Computed values

compound; space group; system; theory; remark; result
gaseous ZnMe(nBu); -; name: butyl(methyl)zinc; G0W0@ωB97X-D3(BJ)//ωB97X-D3(BJ); not checked against measurements; "vertical ionization energy from occupied level 14 (counted from the HOMO, degenerate levels as one) 20.4 eV; vertical ionization energy from occupied level 15 (counted from the HOMO, degenerate levels as one) 21.6 eV; vertical ionization energy from occupied level 16 (counted from the HOMO, degenerate levels as one) 22.9 eV; vertical ionization energy from occupied level 17 (counted from the HOMO, degenerate levels as one) 25.0 eV"
wet-etch cleavage of the Hf–O bond of Hf(OH)3–OTi(OH)3 (doped/mixed HfO2 cluster model) by H2O2(aq), O–O preserved; -; 3 added explicit waters, c(etchant) = 1 mol/L, via initial addition of the new group to the metal; ωB97M-V/C-PCM//B3LYP-D4; "this method missed its lab check; the metal has fewer neighbors than in many solids, so may react far more easily than its film; the metal may hold too few waters; ωB97M-V's barriers on metals are below measured ones; forms with a further bridge, which can be much lower, were left out"; "Gibbs free energy barrier at 25 °C (largest rise from the reactants or any preceding minimum) 68.3 kJ mol⁻¹; log10 of the per-bond transition state theory rate in s⁻¹ at 25 °C in 1 M etchant 0.8"
the reaction cyclo[C(CHCH2)CHCHCHCH]* → cyclo[C(CHCH)CHCHCHCH]* + H* on Ni/Si-terminated NiSi(010) (axes b < a < c); -; -; r2SCAN+rVV10//rev-vdW-DF2; the same calculation in rev-vdW-DF2 missed its lab check; intrinsic activation energy of the surface step, from the adsorbed reactant 1.74 eV
hydrogen transfer to the surface (N(CH3)2* → CH3NCH2* + H*) on θ-CuAl2(001) with Al termination and an initial O adatom density of 13.7 nm⁻²; -; periodic surface cell of 1.46 square nanometres; harmonic transition-state theory on RPBE//rev-vdW-DF2; "the surface itself rearranges; the layer rearranges into a lower form than its reference; the layer has a lower arrangement that the search missed; the barrier may be too high, as the path starts above the reactants' lowest state; counts from the reactant's rearranged layer; the top may be too high, as its layer is in a higher form than the reactant's; may include a further rebuilding of the surface"; "decadic logarithm of the forward rate coefficient in s⁻¹ at 200 °C -9.3; decadic logarithm of the forward rate coefficient in s⁻¹ at 300 °C -5.3; decadic logarithm of the forward rate coefficient in s⁻¹ at 400 °C -2.5"
clean TiN(100) surface; -; one impact of a neutral 25 eV Ar atom, incident along the normal, aimed at a point 0.1 Å from the highest Ti atom, on a line that passes 0.10 Å from Ti 0.2 Å below the top and 0.10 Å from N 2.2 Å below the top, slab at 0 K, at the moment of the greatest force on the projectile; r2SCAN+rVV10 on r2SCAN geometries; "not checked against measurements; one trajectory, not a mean"; potential energy relative to the slab at rest and the projectile at infinity 15.59 eV
α-aluminum(III) oxide; -; interstitial Ni, charge +1, spin 1/2, about Ci symmetry, nucleus: O with 4 Al at 1.88 to 2.05 Å and 1 Ni at 2.01 Å, 2.01 Å from the atom with the most spin, mean of 4 alike; HSE06 hybrid DFT; -; "¹⁷O isotropic hyperfine coupling constant -29.3 MHz; ¹⁷O anisotropic hfi parameter (A∥ − a)/2 -6.34 MHz; ¹⁷O quadrupolar coupling constant CQ 1.83 MHz; asymmetry parameter η 0.16; Voronoi atomic spin population ρ 0.028 electrons; s-projected spin magnetization within the atom's PAW sphere 0.003 electrons"
MgZnO2:Mo (space group Pmc2₁) with Mo substituting 12.5% of Zn, [Mo_Zn] = 2.6×10²¹ cm⁻³; -; ordered alloy host, neutral dopants in a periodic supercell, lattice fixed at undoped r2SCAN values, Cs site, without spin-orbit coupling; HSE06 on r2SCAN geometries; "not checked against measurements; the host is distorted throughout the cell; another form is close in energy, and other methods may prefer it"; "net magnetic moment per dopant 2 μB; local magnetic moment of Mo 1.66 μB; magnetic moment μNN on the neighbors of Mo 0.09 μB"
Os + Hg system (two neutral atoms in free space); -; lowest electronic state found, head-on collision, vs. center-of-mass energy; scalar-relativistic PBE0; not checked against measurements; "minimum approach distance at an energy of 300 eV 1.027 Å; minimum approach distance at an energy of 1000 eV 0.784 Å; minimum approach distance at an energy of 3000 eV 0.592 Å"
CH3C(CH2)CH3 adsorbed on Si-terminated Mo3Si(110) precovered with 14.8 Si per nm²; -; 1.35 nm² cell; rev-vdW-DF2; "this method missed its lab check on clean surfaces; the surface itself rearranges; the layer rearranges into a higher form than its reference, and a lower one may exist; an adsorbed state may be short-lived; the layer has a lower arrangement that the search missed"; binding energy to the surface (negative if bound) -1.56 eV
antipolar orthorhombic Pbca ZrO2; -; on a (011) polar-phase template at -2% epitaxial strain, each phase in its own minimum-energy orientation; HSE06 on r2SCAN+rVV10 geometries; not checked against measurements; "E_HOMO − E_HOMO(polar Pca2_1 film), anion-aligned -0.12 eV; ΔEC relative to the polar Pca21 film (aligned at the anions) -0.20 eV"
4H-SiC; P63mc; P on Si's site next to a vacancy of C, on the quasi-cubic site of C and the quasi-cubic site of Si, net spin 1 μB at charge +2 and 0 μB at charge +1, in a metastable form at charge +1; HSE06 hybrid DFT; such values missed their lab check; "emission FWHM at 0 K for electron capture in charge state +2 0.38 eV; full width at half maximum of the emission band at 0 K for hole capture at charge +1 0.39 eV"
the aqueous cleavage of the Si-Si bond of Si(OH)3-Si(SiH3)(GeH3)2 (a cluster model of SiGe) by OH⁻; -; 3 further explicit waters, etchant at 1 mol/L, associative path; PBE0-D3(BJ)/SMD//B3LYP-D4; "this method missed its lab check; in ωB97M-V/SMD it lies below a neighboring minimum, so is no barrier from that side"; free energy of the Si–Si cleavage transition state TS2 at 25 °C relative to the reactants at infinite separation 8.8 kJ mol⁻¹
bare Pt(111); -; "surface Pt atom (bonded to 9 Pt, and to C of the adsorbate; 0.2 Å above the adsorbate-free surface's top heavy atom; Pt-Pt 2.73 to 2.96 Å, Pt-adsorbate C 2.05 Å; one of 4 alike) beside reacted Mo(CO)6 (split into C5MoO5 (on Pt) and CO (on Pt)), coverage 0.94 per nm²"; PBEsol ΔSCF on r2SCAN+rVV10 geometries; "its lab check passed, but had no case like this; other products may be lower"; "Pt 4f7/2 BE (vs. EF, one-point calibration to experiment) 71.19 eV; Pt 4f7/2 chemical shift referenced to the substrate's own Pt 4f7/2 line 0.12 eV"
SiO2/GaN structure with polar interfaces; -; "Ga atom (bonded to 3 N at 1.91 to 1.93 Å and 1 Cl at 2.46 Å; bonded to the added Cl; 0.8 Å into the GaN from the interface at the Ga face (0001) of GaN) at a Ga dangling bond (backed by three N) with added Cl (charge 0; 0.1 Å into the amorphous SiO2 from the interface at the Ga face (0001) of GaN) in a stack"; PBEsol ΔSCF on HSE06 geometries; "atoms' shifts narrowly missed their lab check; one small model of the interface"; "shift in the gallium 2p core-electron binding energy from its mean inside the pristine GaN 0.58 eV; initial-state contribution to the Ga 2p core-level shift relative to the mean line position inside defect-free GaN 0.46 eV; total Ga 2p BE shift minus its initial-state part (ref. mean line inside defect-free GaN) 0.12 eV"
polar orthorhombic (Pca21) ZrO2 with V on 3.12% of the cation sites and N on 1.56% of the anion sites; -; stress-free, one quasi-random Zr31VO63N cell, uniform polarization reversal with oxygen crossing the cation planes, through Pbcm; r2SCAN+rVV10; "this method missed its lab check; real films switch at far lower fields"; "forward-switching intrinsic Ec, from the steepest gradient of the energy–polarization path 12.7 MV/cm; ideal coercive field from the steepest point of the switching energy profile, backward 12.7 MV/cm"
near-interface O vacancy in a-Al2O3/β-Ga2O3(-201); -; 1.1 Å into the amorphous Al2O3 from interface 1, at a site bonded to 3 Al, Fermi level at the VBM of β-Ga2O3, against O2 molecules; HSE06 hybrid DFT; "one site in one model; not converged with the cell's size; a lower structure may be missing; not checked against measurements"; formation energy, charge state +2 -0.59 eV
gas-phase ligand exchange Rh(EtCp)(chd) + AlH3 → RhH(chd) + AlH2(EtCp); -; chd: 1,3-cyclohexadiene; ωB97X-D3(BJ); -; "Rh–C interatomic distance for the bond that reacts in the first reactant 2.21 Å; MBO of the reacting Rh–C bond in reactant 1 1.84; net charge on the Rh atom in reactant 1 by Hirshfeld partitioning 0.33 e; length of the aluminum–hydrogen bond that reacts in the second reactant 1.59 Å; Mayer bond order of the reacting Al-H bond in the second reactant 0.95; Al Hirshfeld charge (reactant 2) 0.49 e"
bare wurtzite ZnO(10-10); -; ordered monolayer of the phosphonic acid C6H7O3P (R-PO(OH)2 → RPO3H* + H*, R = phenyl, H* on a surface anion), 2.39 molecules per nm², 2 per cell; BEEF-vdW on rev-vdW-DF2 geometries; "not checked against measurements; protons moved, so the layer isn't quite the equation's product"; average reaction energy per adsorbate (uncoated surface and gas as reference, negative = favourable) -3.21 eV
gas-phase protolysis Co(Me-amd)2 + HCl → Co(Me-amd)Cl + HMe-amd; -; HMe-amd: N,N'-dimethylacetamidine, Me-amd: N,N'-dimethylacetamidinate; PW6B95-D3(BJ)//ωB97X-D3(BJ); the same calculation in ωB97M-V missed its lab check on transition metals' reaction enthalpies; ΔrH(298 K) -38.2 kJ mol⁻¹
theta-tantalum(III) nitride; -; complex of an Ag substitutional on Ta and a Ta monovacancy, minimum-energy geometry along the jump path; RPBE; not checked against measurements; "lowest eigenvalue of the elastic dipole tensor (positive for lattice expansion) -18.8 eV; second-largest principal component of the elastic dipole tensor (positive if the defect expands the lattice) 5.7 eV; P1 (elastic dipole principal values ordered P1 ≥ P2 ≥ P3, positive for dilatation of the crystal) 6.4 eV"
non-crystalline ZrSiO4; -; one H2O molecule, at one cell's bottleneck, in a ring of 4 Zr, 3 Si and 7 O atoms, centred 2.29 Å from the nearest atom of the undisturbed glass, closest contact H to O 1.90 Å, at the transition state; r2SCAN+rVV10; "a learned potential made the glass; for the intact gas, which may also react with the glass"; "total Bader charge of the molecule -0.02 e; bond length (maximum over the molecule's bonds) 0.973 Å; max. glass-atom displacement 0.26 Å; strain energy E_strain of the host glass 0.37 eV"
P substituting for Mo at the tetragonal MoSi2(110)/N-terminated TiN(111) coincidence interface; -; most energetically favourable site, 1 impurity atom per 0.71 nm², cell matching 4:9, misorientation 0.1°, strain on TiN 0.9%/0.6%; r2SCAN meta-GGA; an idealized interface, with no sites tried inside the TiN; "solute-to-nearest-N distance for the P solute 1.79 Å; solute-to-nearest-Si distance for the P solute 2.33 Å; Bader charge on the P solute atom -0.19 e; Voronoi atomic volume of segregated P 13.5 Å³"
RhAl; Pm-3m; W on Rh's site, rich limits set by the pure elements or spontaneous vacancies, ignoring other compounds; optB86b-vdW on r2SCAN geometries; not checked against measurements; "heat of solution of bulk tungsten at the Rh-rich limit 2.80 eV; heat of solution of bulk tungsten at the Al-rich limit 1.07 eV"
HCOOH(a) → COOH(a) + H(a) on Ru(10-15) precovered with 1.2 2,3-dimethylbutadiene/nm²; -; 1.69 nm² cell, dmbd: 2,3-dimethylbutadiene; r2SCAN+rVV10//rev-vdW-DF2; "the same calculation in rev-vdW-DF2 missed its lab check on clean surfaces' barriers; the clean surface was searched harder than the layer; the clean surface's cell may differ in width; the clean surface's value is doubtful"; ΔEa,app (covered − clean), with gas-phase reference states 0.33 eV